Computed values

formula, symmetry, method, remark, energy of mixing from SbPS and BiPS in the P1 structure [meV/atom]
BiSbP2S2, P1, r²SCAN+D3(BJ), doubtful: the reference from which the result counts may be unsound, -0.393